Simulation summary

formula	symmetry	system	theory	result
Ge1 Si5 W3	No. 42	neutral tungsten vacancy (V_W) (next to 3 Ge and 7 Si), pure-element reservoirs, 27-atom supercell	r2SCAN	formation energy 2.82 eV
PtAl	P4/mmm	(110) surface, 4.5 Å film	LDA	density of states within about 0.2 eV of the Fermi level 0.390 states/eV per atom
Sc3Al2N5	C2/m	-	MACE-MPA-0 (machine-learned potential)	formation energy -1.59 eV/atom
ordered W₀.₅Mo₀.₅Se₂	No. 12	2D form, 2L	PBE+D3(BJ)	electron affinity 3.84 eV